Simulation summary

Within harmonic transition-state theory on RPBE//rev-vdW-DF2, CH₃CH₂CHC(ads) → CH₃CHCHC(ads) + H(ads) on Al-terminated θ-phase CuAl₂(001) is found to have a base-10 logarithm of the forward reaction rate constant in s⁻¹ at 200 °C of 4.8, a base-10 logarithm of the forward reaction rate constant in s⁻¹ at 300 °C of 6.2, a base-10 logarithm of the forward reaction rate constant in s⁻¹ at 400 °C of 7.2 and a 300 °C reverse rate constant per site at unit coverages, log10(k/s⁻¹) of 8.1.

the reaction MoO2F2* + AlH3* → AlH3F* + MoO2F* on Mo(110) was studied in harmonic transition-state theory on rev-vdW-DF2 (remark: this method missed its lab check on barriers; a much lower path may exist; DFT didn't follow the whole path; a reactant or product has no intact minimum), where its log10 of the forward rate constant in s⁻¹ at 200 °C, per site at unit coverages equals -0.3, its log10 of the forward rate constant in s⁻¹ at 300 °C, per site at unit coverages equals 1.9 and its log10 of the forward rate constant in s⁻¹ at 400 °C, per site at unit coverages equals 3.4.

the elementary step CH₃CCHC* + * → CH₂CCHC* + H* on Ni(111) was studied in harmonic transition-state theory on optB88-vdW//rev-vdW-DF2 (remark: the same calculation in rev-vdW-DF2 missed its lab check on barriers), where its base-10 logarithm of the forward reaction rate constant in s⁻¹ at 200 °C equals 8.1, its base-10 logarithm of the forward reaction rate constant in s⁻¹ at 300 °C equals 8.8, its base-10 logarithm of the forward reaction rate constant in s⁻¹ at 400 °C equals 9.4 and its 300 °C reverse rate constant per site at unit coverages, log10(k/s⁻¹) equals 8.3.

Within harmonic transition-state theory on optB88-vdW//rev-vdW-DF2, bond scission in adsorbed CH₂OH yielding HCHO* + H* on the Ni/Si termination of NiSi(010) (Miller indices for b < a < c) (remark: the same calculation in rev-vdW-DF2 missed its lab check on barriers) is found to have a base-10 logarithm of the forward reaction rate constant in s⁻¹ at 200 °C of 11.0, a base-10 logarithm of the forward reaction rate constant in s⁻¹ at 300 °C of 11.4, a base-10 logarithm of the forward reaction rate constant in s⁻¹ at 400 °C of 11.6 and a 300 °C reverse rate constant per site at unit coverages, log10(k/s⁻¹) of 2.5.

the reaction RhCp(CO)2* → Rh(cyclo[CCHCHCHCH])(CO)2* + H* on Rh(111) precovered with 5.7 CO per nm² (surface cell area 1.57 nm²) was studied in harmonic transition-state theory on r2SCAN+rVV10//rev-vdW-DF2 (remark: the same calculation in rev-vdW-DF2 missed its lab check on clean surfaces' barriers; the barrier may be too high, as the path starts above the reactants' lowest state; the slab's lower magnetic state isn't used), where its base-10 logarithm of the forward reaction rate constant in s⁻¹ at 200 °C equals 7.0, its base-10 logarithm of the forward reaction rate constant in s⁻¹ at 300 °C equals 8.0, its base-10 logarithm of the forward reaction rate constant in s⁻¹ at 400 °C equals 8.7, its 300 °C reverse rate constant per site at unit coverages, log10(k/s⁻¹) equals 1.1 and its log10(reaction probability per collision from the gas) at 300 °C, site blocking by the layer ignored equals 0.0.

the reaction B2* → 2 B* on Al-terminated γ-TiAl(110) was studied in harmonic transition-state theory on r2SCAN+rVV10//rev-vdW-DF2 (remark: the same calculation in rev-vdW-DF2 missed its lab check on barriers; the saddle has no imaginary mode on a rigid slab; the barrier may be too low, as DFT didn't follow the whole path; the slab's lower magnetic state isn't used), where its base-10 logarithm of the forward reaction rate constant in s⁻¹ at 200 °C equals -3.8, its base-10 logarithm of the forward reaction rate constant in s⁻¹ at 300 °C equals -0.8, its base-10 logarithm of the forward reaction rate constant in s⁻¹ at 400 °C equals 1.2 and its 300 °C reverse rate constant per site at unit coverages, log10(k/s⁻¹) equals 6.6.

Within harmonic transition-state theory on RPBE//rev-vdW-DF2, the reaction SiH2I2* → SiH2I* + I* on Co/Si-terminated CoSi(100) (remark: an adsorbate has partly split; it probably has a faster way to split) is found to have a base-10 logarithm of the forward reaction rate constant in s⁻¹ at 200 °C of 10.9, a base-10 logarithm of the forward reaction rate constant in s⁻¹ at 300 °C of 11.1 and a base-10 logarithm of the forward reaction rate constant in s⁻¹ at 400 °C of 11.3.

Within harmonic transition-state theory on rev-vdW-DF2, bond scission in C₂H₂* yielding CHC* + H* on hexagonal MoSi₂(101̄1) terminated by Si atoms (remark: this method missed its lab check on barriers) is found to have a base-10 logarithm of the forward reaction rate constant in s⁻¹ at 200 °C of -0.7, a base-10 logarithm of the forward reaction rate constant in s⁻¹ at 300 °C of 1.8, a base-10 logarithm of the forward reaction rate constant in s⁻¹ at 400 °C of 3.5, a 300 °C reverse rate constant per site at unit coverages, log10(k/s⁻¹) of 1.7 and a base-10 logarithm of the reactive sticking coefficient at 300 °C of 0.0.

the reaction TiF* → Ti* + F* on Si-terminated C54-TiSi2(111) precovered with 8.8 Si per nm² (surface cell area 1.36 nm²) was studied in harmonic transition-state theory on optB88-vdW//rev-vdW-DF2 (remark: the same calculation in rev-vdW-DF2 missed its lab check on clean surfaces' barriers; the surface itself rearranges; no saddle was found on the path), where its base-10 logarithm of the forward reaction rate constant in s⁻¹ at 200 °C equals 2.9, its base-10 logarithm of the forward reaction rate constant in s⁻¹ at 300 °C equals 4.7, its base-10 logarithm of the forward reaction rate constant in s⁻¹ at 400 °C equals 6.0 and its 300 °C reverse rate constant per site at unit coverages, log10(k/s⁻¹) equals 11.8.

Within harmonic transition-state theory on rev-vdW-DF2, the elementary step CHCHCHCHCH* + * → CHCHCHCHC* + H* on Ru(0001) (remark: this method missed its lab check on barriers) is found to have a base-10 logarithm of the forward reaction rate constant in s⁻¹ at 200 °C of 12.3, a base-10 logarithm of the forward reaction rate constant in s⁻¹ at 300 °C of 12.5, a base-10 logarithm of the forward reaction rate constant in s⁻¹ at 400 °C of 12.6 and a 300 °C reverse rate constant per site at unit coverages, log10(k/s⁻¹) of 7.7.

Ti(CH₃)(NH₃)Cl₃* → Ti(CH₃)(NH₂)Cl₃* + H* on N/Ti-terminated TiN(100) was studied in harmonic transition-state theory on r2SCAN+rVV10//rev-vdW-DF2 (remark: the same calculation in rev-vdW-DF2 missed its lab check on barriers), where its base-10 logarithm of the forward reaction rate constant in s⁻¹ at 200 °C equals -1.6, its base-10 logarithm of the forward reaction rate constant in s⁻¹ at 300 °C equals 0.8, its base-10 logarithm of the forward reaction rate constant in s⁻¹ at 400 °C equals 2.6 and its 300 °C reverse rate constant per site at unit coverages, log10(k/s⁻¹) equals 2.6.

CHOH* → COH* + H* on Al/Sc-terminated Al₃Sc(111) was studied in harmonic transition-state theory on optB88-vdW//rev-vdW-DF2 (remark: the same calculation in rev-vdW-DF2 missed its lab check on barriers), where its base-10 logarithm of the forward reaction rate constant in s⁻¹ at 200 °C equals 0.5, its base-10 logarithm of the forward reaction rate constant in s⁻¹ at 300 °C equals 2.8, its base-10 logarithm of the forward reaction rate constant in s⁻¹ at 400 °C equals 4.5 and its 300 °C reverse rate constant per site at unit coverages, log10(k/s⁻¹) equals 6.4.

AlHI₂* → AlI₂* + H* on Al/Ni-terminated NiAl(110) was studied in harmonic transition-state theory on rev-vdW-DF2 (remark: this method missed its lab check on barriers), where its base-10 logarithm of the forward reaction rate constant in s⁻¹ at 200 °C equals 12.9, its base-10 logarithm of the forward reaction rate constant in s⁻¹ at 300 °C equals 13.0, its base-10 logarithm of the forward reaction rate constant in s⁻¹ at 400 °C equals 13.0, its 300 °C reverse rate constant per site at unit coverages, log10(k/s⁻¹) equals 11.5 and its base-10 logarithm of the reactive sticking coefficient at 300 °C equals 0.0.

Within harmonic transition-state theory on rev-vdW-DF2, scission of chemisorbed SiH₂F₂ into adsorbed SiHF₂ and adsorbed H on CsCl-type RuSi(110) with Ru/Si termination (remark: this method missed its lab check on barriers; it probably has a faster way to split) is found to have a base-10 logarithm of the forward reaction rate constant in s⁻¹ at 200 °C of 10.2, a base-10 logarithm of the forward reaction rate constant in s⁻¹ at 300 °C of 10.8, a base-10 logarithm of the forward reaction rate constant in s⁻¹ at 400 °C of 11.3, a 300 °C reverse rate constant per site at unit coverages, log10(k/s⁻¹) of 10.4 and a base-10 logarithm of the reactive sticking coefficient at 300 °C of 0.0.

Within harmonic transition-state theory on optB88-vdW//rev-vdW-DF2, the elementary step AlH₃Br* + * → AlH₃* + Br* on Al₃Ti(110) with Al termination (remark: the same calculation in rev-vdW-DF2 missed its lab check on barriers) is found to have a base-10 logarithm of the forward reaction rate constant in s⁻¹ at 200 °C of 9.8, a base-10 logarithm of the forward reaction rate constant in s⁻¹ at 300 °C of 10.4, a base-10 logarithm of the forward reaction rate constant in s⁻¹ at 400 °C of 10.8 and a 300 °C reverse rate constant per site at unit coverages, log10(k/s⁻¹) of 10.6.

Ir(CH₂CCH₂)(CO)₃(a) → Ir(CO)₃(a) + CH₂CCH₂(a) on the iridium (211) surface was studied in harmonic transition-state theory on RPBE//rev-vdW-DF2, where its base-10 logarithm of the forward reaction rate constant in s⁻¹ at 200 °C equals 9.0, its base-10 logarithm of the forward reaction rate constant in s⁻¹ at 300 °C equals 9.6, its base-10 logarithm of the forward reaction rate constant in s⁻¹ at 400 °C equals 10.1 and its 300 °C reverse rate constant per site at unit coverages, log10(k/s⁻¹) equals -3.2.

the reaction TaF5* + AlH2* → TaF4* + AlH2F* on Al-terminated Al3Ta(110) was studied in harmonic transition-state theory on optB88-vdW//rev-vdW-DF2 (remark: the same calculation in rev-vdW-DF2 missed its lab check on barriers), where its log10 of the forward rate constant in s⁻¹ at 200 °C, per site at unit coverages equals 12.1, its log10 of the forward rate constant in s⁻¹ at 300 °C, per site at unit coverages equals 12.3, its log10 of the forward rate constant in s⁻¹ at 400 °C, per site at unit coverages equals 12.3 and its 300 °C reverse rate constant per site at unit coverages, log10(k/s⁻¹) equals 5.1.

the CH₃CCH* → CH₂CCH* + H* step on the Si-terminated PtSi(011) slab (axes b < a < c) was studied in harmonic transition-state theory on rev-vdW-DF2 (remark: this method missed its lab check on barriers; no saddle, as the path falls straight to the products), where its base-10 logarithm of the forward reaction rate constant in s⁻¹ at 200 °C equals -0.7, its base-10 logarithm of the forward reaction rate constant in s⁻¹ at 300 °C equals 1.8, its base-10 logarithm of the forward reaction rate constant in s⁻¹ at 400 °C equals 3.5, its 300 °C reverse rate constant per site at unit coverages, log10(k/s⁻¹) equals 4.4 and its base-10 logarithm of the reactive sticking coefficient at 300 °C equals 0.0.

Within harmonic transition-state theory on optB88-vdW//rev-vdW-DF2, the reaction Al(Me-amd)(CH3)2* → Al(Me-amd)(CH3)* + CH3* on Cu(111) (Me-amd: N,N'-dimethylacetamidinate) (remark: the same calculation in rev-vdW-DF2 missed its lab check on barriers) is found to have a base-10 logarithm of the forward reaction rate constant in s⁻¹ at 200 °C of 9.3, a base-10 logarithm of the forward reaction rate constant in s⁻¹ at 300 °C of 10.0, a base-10 logarithm of the forward reaction rate constant in s⁻¹ at 400 °C of 10.5, a 300 °C reverse rate constant per site at unit coverages, log10(k/s⁻¹) of 7.6 and a base-10 logarithm of the reactive sticking coefficient at 300 °C of -1.6.

the reaction NO* → N* + O* on Si-terminated MnP-type RhSi(011) (axes b < a < c) was studied in harmonic transition-state theory on optB88-vdW//rev-vdW-DF2 (remark: the same calculation in rev-vdW-DF2 missed its lab check on barriers), where its base-10 logarithm of the forward reaction rate constant in s⁻¹ at 200 °C equals 9.7, its base-10 logarithm of the forward reaction rate constant in s⁻¹ at 300 °C equals 10.3, its base-10 logarithm of the forward reaction rate constant in s⁻¹ at 400 °C equals 10.8 and its 300 °C reverse rate constant per site at unit coverages, log10(k/s⁻¹) equals -0.5.

Within harmonic transition-state theory on r2SCAN+rVV10//rev-vdW-DF2, the WOCl₄* + Al* → WOCl₃* + AlCl* step on the (110) surface of W (remark: the same calculation in rev-vdW-DF2 missed its lab check on barriers; the barrier may be too low, as DFT didn't follow the whole path) is found to have a log10 of the forward rate constant in s⁻¹ at 200 °C, per site at unit coverages of 10.4, a log10 of the forward rate constant in s⁻¹ at 300 °C, per site at unit coverages of 10.9, a log10 of the forward rate constant in s⁻¹ at 400 °C, per site at unit coverages of 11.2 and a 300 °C reverse rate constant per site at unit coverages, log10(k/s⁻¹) of 0.6.

Within harmonic transition-state theory on rev-vdW-DF2, AlHCl* → AlH* + Cl* on Al/Co-terminated CoAl(110) (remark: this method missed its lab check on barriers) is found to have a base-10 logarithm of the forward reaction rate constant in s⁻¹ at 200 °C of 1.8, a base-10 logarithm of the forward reaction rate constant in s⁻¹ at 300 °C of 3.6, a base-10 logarithm of the forward reaction rate constant in s⁻¹ at 400 °C of 4.9 and a 300 °C reverse rate constant per site at unit coverages, log10(k/s⁻¹) of 9.3.

Within harmonic transition-state theory on RPBE//rev-vdW-DF2, SiH₃CH₃* dissociation to SiH₂CH₃* + H* over Si-terminated HfSi(210) (lattice constants b < c < a) is found to have a base-10 logarithm of the forward reaction rate constant in s⁻¹ at 200 °C of 11.5, a base-10 logarithm of the forward reaction rate constant in s⁻¹ at 300 °C of 11.8, a base-10 logarithm of the forward reaction rate constant in s⁻¹ at 400 °C of 12.0, a 300 °C reverse rate constant per site at unit coverages, log10(k/s⁻¹) of 11.0 and a base-10 logarithm of the reactive sticking coefficient at 300 °C of -1.0.

the elementary step SiH₄(ads) + Cl(ads) → SiH₃(ads) + HCl(ads) on the Si-terminated (111) surface of NiSi₂ was studied in harmonic transition-state theory on r2SCAN+rVV10//rev-vdW-DF2 (remark: the same calculation in rev-vdW-DF2 missed its lab check on barriers; only an estimate, as no saddle converged), where its log10 of the forward rate constant in s⁻¹ at 200 °C, per site at unit coverages equals -1.7, its log10 of the forward rate constant in s⁻¹ at 300 °C, per site at unit coverages equals 0.6, its log10 of the forward rate constant in s⁻¹ at 400 °C, per site at unit coverages equals 2.1 and its 300 °C reverse rate constant per site at unit coverages, log10(k/s⁻¹) equals 5.9.

the fragmentation SiH₃SiH(a) → SiH₃(a) + SiH(a) on (210)-oriented TiSi with silicon termination (axis convention b < c < a) was studied in harmonic transition-state theory on rev-vdW-DF2 (remark: this method missed its lab check on barriers), where its base-10 logarithm of the forward reaction rate constant in s⁻¹ at 200 °C equals 9.3, its base-10 logarithm of the forward reaction rate constant in s⁻¹ at 300 °C equals 9.9, its base-10 logarithm of the forward reaction rate constant in s⁻¹ at 400 °C equals 10.3 and its 300 °C reverse rate constant per site at unit coverages, log10(k/s⁻¹) equals 10.9.

CH₃NH₂* dissociation to CH₃* + NH₂* on CoSi₂(111)-Si was studied in harmonic transition-state theory on r2SCAN+rVV10//rev-vdW-DF2 (remark: the same calculation in rev-vdW-DF2 missed its lab check on barriers), where its base-10 logarithm of the forward reaction rate constant in s⁻¹ at 200 °C equals -3.7, its base-10 logarithm of the forward reaction rate constant in s⁻¹ at 300 °C equals -0.5, its base-10 logarithm of the forward reaction rate constant in s⁻¹ at 400 °C equals 1.7, its 300 °C reverse rate constant per site at unit coverages, log10(k/s⁻¹) equals -8.1 and its base-10 logarithm of the reactive sticking coefficient at 300 °C equals -5.7.